Simulation summary

compound  case  theory  remark  result
low-density a-InGaZnO₄ (ρ = 5.53 g/cm³)  In atom (bonded to 5 O; to 6 O without the defect; 2.38 Å from the defect) at an O vacancy (charge 0; the missing O was bonded to 3 In and 1 Ga; nearest metals In at 2.2 Å, Ga at 2.2 Å, In at 2.4 Å, In at 2.8 Å and In at 3.0 Å)  DFT (r2SCAN)  not checked against measurements; a learned potential made the glass; with the core hole its sign may differ  initial-state In 1s binding-energy shift (relative to its element's mean in the defect-free film) 0.24 eV; initial-state In 1s binding-energy shift (relative to the same atom without the defect) 0.33 eV
nitrogen vacancy near the interface of (0001)-oriented Al₀.₂₅Ga₀.₇₅N with Al₂O₃  6.1 Å into the Al0.25Ga0.75N from interface 2, the N face, (000-1), of Al0.25Ga0.75N against Al2O3, total charge +2, reaction: H in the N vacancy → the vacancy + H on a nearby anion  r2SCAN + harmonic transition-state theory  one path at one site in one model; the products have a lower arrangement; only H's modes are counted; no tunnelling; not checked against measurements  kinetic isotope effect on the reverse rate, hydrogen over deuterium (at 125 °C) 3.9; kinetic isotope effect on the reverse rate, hydrogen over deuterium (at 400 °C) 2.3